First-principles data

1. an O vacancy near the interface of amorphous SiO2 on amorphous InGaZnO4 (model 2), 5.7 Å into the amorphous SiO2 from interface 2: TASK (remark: one site in one model; a metastable level in HSE06; the same calculation in HSE06 missed its lab check) transition level above valence band of amorphous InGaZnO4 (+2/+1) 1.65 eV, transition level above valence band of amorphous InGaZnO4 (+1/0) 2.19 eV
2. interstitial oxygen near the interface between amorphous Al2O3 and the underlying amorphous InGaZnO4, host a-InGaZnO4, depth from interface 1: 2.3 Å, bonded neighbors: 2 O at q = +2, 2 Ga and 1 Zn at q = -2: HISS (remark: one site in one model; includes a wider rearrangement of the stack; the defect moves or rebonds away from this site; not converged with the cell's size; the same calculation in HSE06 missed its lab check) transition level above valence band of amorphous InGaZnO4 (0/-2) 2.17 eV